Computed values

HSE06 hybrid DFT run on an In dangling bond (backed by two P and one O) with added F near the interface of HfO2 on In-terminated InP(001), 1.0 Å into the InP from interface 2, the lower cation-terminated (001) face of InP against HfO2 (remark: one site in one model; the site was built around H, so may be tight; a lower structure may be missing; not checked against measurements) finished: binding energy (positive if bound) relative to interstitial F 7.3 Å into the InP (Fermi level at the CBM of InP) = 0.74 eV